Computed values

A defect pair of a N antisite on the B site and a B antisite on the N site in h-boron nitride (space group P63/mmc) (at the measured lattice, charge -1, spin 1/2, about C1 symmetry, nucleus: B with 3 N at 1.41 to 1.43 Å, 2.37 Å from the atom with the most spin) was studied in DFT-HSE06 (remark: this charge is never the stable one), where its ¹¹B quadrupolar coupling constant CQ equals 3.70 MHz, its quadrupolar asymmetry parameter ηQ equals 0.05, its spin density integrated over the atom's Voronoi cell equals 0.034 electrons, its site-projected net spin of s character (PAW sphere) equals 0.001 electrons and its atomic p spin population ρp (PAW sphere) equals 0.019 electrons.